First-principles data

[DFT-LDA] monoclinic ordered Ta₀.₅Nb₀.₅CrMo₄ (space group C2/m, monoclinic) (remark: doubtful: it includes the strain energy of another functional's geometry): energy of mixing from NbCrMo4 and TaCrMo4 in the Cmmm structure = -0.093 meV/atom